Calculations on cadmium as a solute on the (100) face of Ni [Fm-3m] (unreconstructed, with the step along [011], on the vicinal (9 -1 1) surface with terraces 11.0 Å wide, one Cd per 7.3 Å of step, with Cd in place of a top-layer Ni atom at the step's foot) with RPBE on rescaled PBEsol geometries yield a μ(Cd) of 0.0 Bohr magnetons.